When a freestanding ZrO$_{2}$ membrane with (001) faces and 6 cation layers, derived from the polar oIII polymorph (Pca2_1) (c polar, 53 Å² 1×2 cell, 2 × (OH⁻ on the P+ surface, H⁺ on the P− surface), 1 Be replacing Zr in the outermost cation layer at P−, 1 oxygen vacancy per cell) is calculated with r²SCAN+rVV10 (remark: not checked against measurements), the mean effective coordination number of Be is 2.9, the mean bond length of Be is 1.539 Å, the mean Bader charge of Be is 1.72 e, the shortest distance from Be to O vacancy is 2.23 Å and the mean change in the bond vectors far from the dopants is 0.01 Å.